Q: What does PBEsol on HSE06 geometries give for a vanadium substitutional on Si adjacent to a Be substitutional on Si in 4H-SiC (4H polytype, charge 0, spin 1/2, on the hexagonal site of Si and the quasi-cubic site of Si, about C1 symmetry, nucleus: Si with 4 C at 1.86 to 1.90 Å, 1.86 Å from the atom with the most spin, the 2nd highest in isotropic coupling's size of 3 such) (remark: the isotropic part lacks core polarization)?
A: The ²⁹Si Fermi contact term is 16.1 MHz and the anisotropic ²⁹Si hyperfine constant b (A∥ = a + 2b) is 0.25 MHz.

Task: estimate the HSE06-D3(BJ)//r2SCAN+rVV10 result for the reaction SiF4(g) → SiF3* + F* (dissociative adsorption) at the two atoms of one dimer (bare Ge and bare Ge) on otherwise H-terminated Ge(001)-(2×1) (2.56 nm² simulation cell) (remark: r2SCAN+rVV10 missed its lab check on barriers).
Answer: activation energy with respect to the adsorbed reactant 0.69 eV, ETS − E(separated reactants) 0.38 eV, reverse activation barrier Ea(rev) 1.09 eV and overall energy barrier (largest rise from any state to a later one) 0.69 eV

Q: What does transition-state theory on r2SCAN+rVV10 give for the reaction N-H* + N-Mg(C5H5)* → (N)2Mg* + CpH (later ligand exchange; following N-H* + MgCp2 → N-Mg(C5H5)* + CpH; the grafted Mg is bonded to one N and two NH2 of the surface) on β-Si3N4(0001) with NH2 at 6.0 × 10¹⁴ cm⁻² and NH at 6.0 × 10¹⁴ cm⁻² (computational cell spanning 1.50 nm^2) (remark: this method missed its lab check on barriers; the products lie above the transition state)?
A: The decimal log of the per-second rate constant for surmounting the reaction barrier at 100 °C is -6.3, the decimal log of the per-second rate constant for surmounting the reaction barrier at 200 °C is -2.2, the decimal log of the per-second rate constant for surmounting the reaction barrier at 300 °C is 0.4 and the decimal log of the per-second rate constant for surmounting the reaction barrier at 400 °C is 2.3.

Q: What does r2SCAN ΔSCF give for an N atom (bonded to 5 Ti at 2.04 to 2.11 Å; 2.2 Å from the defect's centre; 4.2 Å into the electrode from the electrode's other outer plane) at a Ti vacancy (4.2 Å into the electrode from the electrode's outer plane) in a stack of TiN(001)/monoclinic HfO2(010)/TiN(001) capacitor with excess oxygen (3.7 atoms/nm²) (remark: atoms' shifts narrowly missed their lab check; one small model of the interface)?
A: The N 1s core-electron binding energy (CEBE) from the Fermi level, with one-line calibration to experiment is 396.59 eV and the N 1s core-level shift relative to the mean binding energy inside the defect-free electrode is -0.57 eV.

Q: What does PBEsol on r2SCAN+rVV10 geometries give for an isolated GaN(0001) slab of 7 cation planes built from the P6_3mc wurtzite phase (2×2 cell, 3 OH⁻ on the positive face and 3 H⁺ on the negative face, 1 In substituting Ga per 35 Å² cell, dopants in the middle layers) (remark: not checked against measurements)?
A: The solution energy (taking up wurtzite InN and giving off wurtzite GaN) is 0.474 eV per In.

Q: What does PBEsol on r2SCAN geometries give for Hf on Zr's site in amorphous Ru50Zr50 (mean over sites) (remark: the same calculation in r2SCAN missed its lab check; a learned potential made the glass; only 1 site gave a value; sites were chosen for an easy hop of the host's atom)?
A: The ΔQ relative to Zr self-diffusion (ΔEm − Eb, vacancy mechanism, Eb > 0 for attraction) is 0.10 eV.

Task: estimate the ωB97M-V/SMD//B3LYP-D4 result for the second transition state in the aqueous oxidation of the Si-H bond of SiH2(GeH3)-H (a cluster model of SiGe) by peracetic acid with HF (3 further explicit waters, etchant at 1 mol/L, its parts already together, multistep oxidation; at this point: H-O forms, Si-H breaks and O-O breaks).
Answer: WBI of the Si–H bond to the leaving group 0.67, IAO net charge q(Si) of the central atom 0.72 e and leaving-hydrogen IAO charge -0.14 e

Task: estimate the r2SCAN-D4/SMD//B3LYP-D4 with no outer waters result for the aqueous conversion of [Cu(C4H2O4)(H2O)2]⁻ (T-shaped, singlet, ligand bound by 1 carboxyl O) to [Cu(C4H3O4)(OH)]⁻ (linear, singlet, ligand bound by 1 carboxyl O, protonated at carboxyl O) (balanced by liquid water; ligand, in any protonation state: maleate) (remark: not checked against measurements).
Answer: Gibbs energy change under standard-state conditions at 25 °C -13.9 kJ mol⁻¹